Computed values

r2SCAN+D4 predicts that P2S6Br2 (Aea2) has a total magnetic moment per atom of 0.00 μB per atom.
optB86b-vdW gives LiTiPtIn (F-43m, No. 216) a total magnetic moment per atom of 0.00 μB per atom.
r²SCAN gives SrPtSi2As (I4mm, No. 107) a total magnetic moment per atom of 0.00 μB per atom.
r²SCAN predicts that Ti3Fe3SiAs2 (P-62m, No. 189) has a total magnetic moment per atom of 0.21 μB per atom.
r²SCAN gives U2Ni2Sn (P4/mbm, No. 127) a total magnetic moment per atom of 0.00 μB per atom.
r2SCAN+U gives KCrO(SO4) (C2/c, No. 15) (remark: the magnetic order is undecided) a total magnetic moment per atom of 0.00 μB per atom.
r2SCAN+D4 gives P2NHF4 (C2/c, No. 15) a total magnetic moment per atom of 0.00 μB per atom.
r²SCAN predicts that SrMn2NiAs2 (P2/c, No. 13) has a total magnetic moment per atom of 0.00 μB per atom.
r²SCAN predicts that LuB3C (Cmmm, No. 65) has a total magnetic moment per atom of 0.00 μB per atom.
PBE predicts that half-Heusler TmPdSb (remark: 4f moments left out) has a total magnetic moment per atom of 0.00 μB per atom.
PBE predicts that Lu6VSb2 (P-62m) has a total magnetic moment per atom of 0.00 μB per atom.
r²SCAN predicts that SrNi2Sb2 (I4/mmm) has a total magnetic moment per atom of 0.00 μB per atom.
PBE predicts that CrMn3P4 (Pm, No. 6) has a total magnetic moment per atom of 0.69 μB per atom.
PBE predicts that CdAuI3 (Fddd, No. 70) has a total magnetic moment per atom of 0.00 μB per atom.
r²SCAN gives Zr2AlN MAX phase a total magnetic moment per atom of 0.00 μB per atom.
PBE gives Ba3Pd2Bi12 (I4/mmm, No. 139) a total magnetic moment per atom of 0.00 μB per atom.
PBE predicts that PrRe2B6 (Immm, No. 71) (remark: 4f moments left out) has a total magnetic moment per atom of 0.00 μB per atom.
r²SCAN gives barium hexafluorotitanate (BaTiF6) (P42/mcm, No. 132) a total magnetic moment per atom of 0.00 μB per atom.
r²SCAN gives Ta2ReCoP2 (Pmc21, No. 26) a total magnetic moment per atom of 0.00 μB per atom.
r²SCAN gives K2RuNbO6 (P4/mmm, No. 123) a total magnetic moment per atom of 0.00 μB per atom.
optB86b-vdW gives CsAc5Bi4S2 (P-3m1, No. 164) a total magnetic moment per atom of 0.00 μB per atom.
r2SCAN+rVV10 predicts that CsRb4AuAs2 (R-3m, No. 166) has a total magnetic moment per atom of 0.00 μB per atom.
PBE gives Be3SiB2 (Pn-3m, No. 224) a total magnetic moment per atom of 0.00 μB per atom.
r2SCAN+rVV10 gives CaGdAgS3 (C2/m, No. 12) a total magnetic moment per atom of 0.00 μB per atom.